Pt1 S2 Se2 Sn1 (Pm), +1.2% uniaxial strain along [010]; PBE+D3(BJ); atomic volume: 21.4 Å³/atom
HfZr3O8 (Amm2), -2% biaxial strain in the (001) plane; DFT-r2SCAN; total energy per atom referenced to zero strain: 17.70 meV atom⁻¹; direction-averaged in-plane stress σ_ip (positive for tension): -12.59 GPa
Hf2WTiO8 (Pm), -0.8% biaxial strain in the (001) plane; PW91; net magnetization: 0.06 Bohr magnetons per atom
yttrium scandium indium nitride YSc2InN4 (R3m); DFT-PBE; atomic volume: 12.7 Å³/atom
S1 Se1 Te2 Zn4 (Pm); PBE+D3; calculated direct band gap: 0.369 eV
Hg4 S1 Se2 Te1 (P3m1), on the lattice of Cd4SSe2Te; DFT-PBEsol; average nearest-neighbor distance: 2.630 Å; Hg-site bond length averaged over the 4 nearest neighbours: 2.657 Å
CaCdZnS3 (P3m1), +2% biaxial strain in the (0001) plane; vdW-DF-C09; atomic volume: 25.4 Å³/atom
černýite (CCdTS); DFT-HSE06; calculated direct band gap: 0.938 eV; vs expt.: band gap = 1.39 eV (tetragonal)